Relaxed structures from a DFT study of the aqueous cleavage of the Sn-O bond of Sn(OH)3-OGa(OH)2(H2O) (a cluster model of an oxide of In, Ga, Zn or Sn, such as IGZO or ITO) by water; 3 further explicit waters, hydrolysis

They can include metastable forms and fragments. Learned potentials proposed many of the starting structures.

The products' complex (1 Ga, 15 H, 11 O and 1 Sn atoms, singlet), relaxed in B3LYP-D4 in a continuum of water:
28
pbc="F F F"
O 1.762 1.364 0.343
Ga 2.124 -0.189 1.348
O 1.559 1.045 -2.334
O 0.698 -0.45 2.537
O 1.829 -1.641 0.211
Sn -1.912 -0.21 -0.629
O -3.502 0.452 0.44
O -2.148 0.938 -2.282
O -0.803 1.5 0.182
O -0.018 -0.864 -1.401
O -2.638 -1.985 -1.281
O 3.8 -0.018 2.084
O -1.328 -1.19 1.224
H 2.164 2.165 0.712
H 1.744 1.281 -1.388
H -1.228 -2.152 1.12
H 0.514 0.328 3.085
H -4.019 1.076 -0.094
H -0.505 -0.856 1.771
H -1.139 1.789 1.047
H 0.484 -0.136 -1.879
H -2.47 0.396 -3.019
H -3.56 -2.091 -1.001
H 3.986 -0.729 2.715
H 0.672 -1.246 -0.745
H 0.219 1.47 0.255
H 2.611 -1.865 -0.315
H 1.104 1.816 -2.705

The reactants' complex (1 Ga, 15 H, 11 O and 1 Sn atoms, singlet), relaxed in B3LYP-D4 in a continuum of water:
28
pbc="F F F"
O -2.437 1.27 -0.923
Ga 1.376 0.914 -1.085
O 0.973 2.2 0.212
O 2.577 0.995 -2.476
O 0.392 -0.695 -0.676
Sn -0.369 -1.384 1.245
O -2.259 -0.925 0.571
O 2.875 0.222 0.151
O 1.609 -1.273 1.797
O -0.927 -1.878 3.137
O -0.331 -3.3 0.558
O -0.22 1.571 -2.269
O -0.422 0.782 1.861
H -0.294 1.127 -3.129
H 0.407 2.902 -0.142
H -3.247 1.213 -1.452
H 2.174 1.348 -3.282
H -2.666 -1.706 0.163
H 3.527 -0.317 -0.324
H -2.4 0.422 -0.39
H -1.894 -1.88 3.212
H 2.464 -0.383 0.866
H 1.702 -1.031 2.732
H -1.11 1.448 -1.801
H -0.303 -0.842 -1.338
H 0.024 -3.337 -0.343
H -1.328 1.131 1.881
H 0.108 1.406 1.246
